Calculated properties

GeHf5N8 (No. 6) by PBE → enthalpy of formation -1.25 eV/atom